First-principles data

When LiAg7Mg16Al8Te32 (I-42m) is calculated with HSEsol, the calculated band gap with spin-orbit coupling is 2.45 eV, the density is 4.50 g/cm³ and the energy above competing phases is 5 meV/atom.

We ran r2SCAN on Hf16Mo16C33 (R3m, rhombohedral) (no spin) and found that its volume is 11.4 Å³ per atom.

When FeIr5 (C2/m, monoclinic) is calculated with r2SCAN, the formation energy is -0.05 eV per atom.

When the (110) surface of In5As3Se3 (Pmm2) is calculated with r2SCAN, the adsorption energy of whole CH4 in r2SCAN is -0.14 eV.

We ran r2SCAN on Y4BiS2 (Cmcm) and found that its density is 5.91 g/cm³, its energy above competing phases is 3 meV/atom, its cohesive energy is 5.15 eV/atom and its states at Fermi level is 0.31 per eV per atom.

We ran r2SCAN+rVV10 on B2 strontium monotelluride(100) (remark: perhaps lowered by a distortion) and found that its surface energy is 0.56 J/m².

We ran r2SCAN on Chevrel LiMo6S8(11-20) and found that its work function is 5.39 eV.

When a dilute Pt solute in Ti3GaC2 (P63/mmc) is calculated with r2SCAN, the heat of solution of Pt is -0.96 eV, the heat of solution of Pt at saturation is 0.51 eV and the change of volume by one atom of Pt is -0.3 Å³.

We ran PBEsol on Zr4BN (Imma, orthorhombic) and found that its shear modulus is 66 GPa and its Young's modulus is 169 GPa.

When the (01-1) surface of Cd4Te3O11(TeO3) (P-1) is calculated with r2SCAN, the surface energy is 0.72 J/m².

When LiBa12Au7 (R-3) (no spin) is calculated with r2SCAN, the volume is 42.8 Å³ per atom.

When Rb6Co2O7 (P21/c, monoclinic) is calculated with r2SCAN+U, the net magnetic moment is 0.00 μB per atom.